DFT results

Compound & Space group & Functional & Remark & Maximum zone-center phonon frequency (no LO-TO splitting) [cm^-1] \\
\hline
FeCu4S5 & I-4 & MACE-MPA-0 (machine-learned potential) & without LO-TO splitting & 346 \\
Cd5Be2S6Se & R3m & PET-OMat-S+D3(BJ) (machine-learned potential) & without LO-TO splitting & 625 \\
Na$_2$CdBr$_4$ & #65 & SevenNet-l3i5 (machine-learned potential) & without LO-TO splitting & 167 \\
AsSCl & #2 & rVV10 & without LO-TO splitting & 341 \\
ordered Mg$_{0.5}$Hg$_{0.5}$S$_{0.75}$Se$_{0.25}$ & #35 & r2SCAN & without LO-TO splitting & 343 \\
In$_5$GaN$_3$As$_3$ & #8 & MACE-MPA-0 (machine-learned potential) & without LO-TO splitting & 444 \\
TlUF$_6$ & #148 & LDA+U & doubtful; without LO-TO splitting & 597 \\
C$_{10}$H$_6$S$_2$ & #2 & rVV10 & without LO-TO splitting & 3164 \\